First-principles data

| Compound | Symmetry | System | Method | Remark | Result |
|---|---|---|---|---|---|
| Fe5Ir7 | Cmmm | - | AM05 | not the ground state | average DOS within approximately ±0.4 eV of the Fermi level 1.262 states/eV per atom; spin polarization near the Fermi level -3.45 %; largest on-site spin moment 2.405 Bohr magnetons |
| Ca2Au3InGa4 | P-4m2, #115 | Al on the In site (AlIn), 1 of 4 replaced | hybrid DFT (HSE06) | doubtful | average DOS within approximately ±0.4 eV of the Fermi level 0.324 states/eV per atom |
| Nb2FePd | P4/mmm, #123 | - | DFT (LDA) | - | average DOS within approximately ±0.4 eV of the Fermi level 0.945 states/eV per atom |
| Fe2Co | P-6m2, #187 | Ni on the Co site (NiCo), 25% Ni doping | DFT (r2SCAN) | doubtful: the cells may be in different spin or electronic states, so their differences needn't come from the stated change | average DOS within approximately ±0.4 eV of the Fermi level 0.995 states/eV per atom; M_tot per cell 26.35 Bohr magnetons |
| Re3SnS4Te4 | R3m, #160 | Se on the S site (SeS) (next to 3 Re), 1 of 16 replaced | hybrid DFT (HSE06) | - | average DOS within approximately ±0.4 eV of the Fermi level 0.325 states/eV per atom |
| SrPdCuGe2 | I-4m2 | Zn substituting for Ge, 1 in 10 | DFT (LDA) | - | average DOS within approximately ±0.4 eV of the Fermi level 0.449 states/eV per atom |
| Co9PdB4P2 | C2/m, #12 | large pair separation | hybrid DFT (HSE06) | - | average DOS within approximately ±0.4 eV of the Fermi level 0.189 states/eV per atom; spin polarization near the Fermi level 18.75 %; M_tot per cell 22 Bohr magnetons; largest on-site spin moment 1.406 Bohr magnetons |
| LiZrCuAu3 | R3m, #160 | - | DFT (r2SCAN) | - | average DOS within approximately ±0.4 eV of the Fermi level 0.565 states/eV per atom |
| TiVMo6 | P4/mmm, #123 | Sn on the vanadium site (Sn_{V}), 1 of 4 replaced | DFT (PBEsol) | - | average DOS within approximately ±0.4 eV of the Fermi level 0.719 states/eV per atom |
| fluorite-type PtSn2 | Fm-3m | Y substituting for Pt, 1 in 8 | hybrid DFT (HSE06) | - | average DOS within approximately ±0.4 eV of the Fermi level 0.325 states/eV per atom |
| α-Co2Si | - | Li on the Co site (LiCo) (site 1 of 2), 1 of 16 replaced | DFT (PBEsol) | - | average DOS within approximately ±0.4 eV of the Fermi level 0.926 states/eV per atom; spin polarization near the Fermi level -6.23 %; M_tot per cell 2.609 Bohr magnetons; largest on-site spin moment 0.487 Bohr magnetons |
| La2RuNi3Si4 | P-4m2, #115 | Cu on the Ni site (CuNi) (4-fold site), 8.33% Cu doping | r²SCAN+rVV10 | - | average DOS within approximately ±0.4 eV of the Fermi level 0.475 states/eV per atom |
| Ta3B2 | P4/mbm, #127 | Cu on the Ta site (CuTa) (12-fold site), 16.7% Cu doping | hybrid DFT (HSE06) | - | average DOS within approximately ±0.4 eV of the Fermi level 0.184 states/eV per atom |
| Mg5LaAg4 | P4/mmm | neutral Ag vacancy (site 2 of 2), 40-atom cell | DFT (r2SCAN) | - | average DOS within approximately ±0.4 eV of the Fermi level 0.439 states/eV per atom |
| SnSi5C2Ge4 | P3m1, #156 | neutral Ge vacancy (VGe) (site 3 of 4), cell size N_atoms = 36 | hybrid DFT (HSE06) | - | average DOS within approximately ±0.4 eV of the Fermi level 0.165 states/eV per atom |
| Hf4SeS | P-6m2, #187 | Zr on the Hf site (ZrHf) (3-fold site), 1 of 16 replaced | DFT (LDA) | - | average DOS within approximately ±0.4 eV of the Fermi level 0.491 states/eV per atom |